Simulation summary

In2ZnS2Se2 [Cmm2]; HSEsol; calculated E_g^dir: 1.968 eV
Li2Na2OSe [R3m]; HSE06@PBE; calculated E_g^dir: 2.588 eV
ordered Ge0.375Si0.625 [Amm2], uniaxial [010] strain of -2.4%, laterally clamped; HSE06@PBE; calculated E_g^dir: 0.894 eV
nitratine (sodium nitrate) [R-3c]; HSE03; calculated E_g^dir: 4.970 eV
SnPbO2 [R3m]; PBE0@PBE; calculated E_g^dir: 2.579 eV
SrCaZr2O6 [P4/mmm]; HSE06; calculated E_g^dir: 4.894 eV
ordered Zr0.25Ti0.75O2 [P2], uniaxial [001] strain of -1.6%; HSE03; calculated E_g^dir: 4.204 eV
Na4SiO4 [P-1], -2% uniaxial strain along [010]; PBEsol; calculated E_g^dir: 3.202 eV
Sn2BiAuO6 [Pmm2]; SCAN; calculated E_g^dir: 1.117 eV
PbCl2-type barium chloride; PBEsol; calculated E_g^dir: 5.151 eV
hafnia [P4_2/mnm], using the IrO2 cell parameters; PBEsol; calculated E_g^dir: 4.445 eV [experiment: unstrained HfO2 (phase not stated): smallest direct gap = 5.9 eV]
SiGe [P3m1]; PBEsol0; calculated E_g^dir: 1.679 eV